Simulation summary

crystal  case  method  remark  segregation energy from a substitutional site in bulk RhAl (negative if bound) (most stable site) [eV]
Si_Al at the RhAl(110)/α-quartz SiO2(0001) coincidence interface with O-terminated SiO2  area per solute 1.25 nm², supercell with 10:6 surface cells, rotation angle 0°, in-plane strains in SiO2 of 0.9% and -1.1%  PBEsol  not checked against measurements; an idealized interface, with no sites tried inside the SiO2; the partner has distorted  -0.77
Mo_Rh at the Σ3 (112)[1-10] STGB in CsCl-type RhAl  A = 0.87 nm² per solute  RPBE  not checked against measurements  -0.22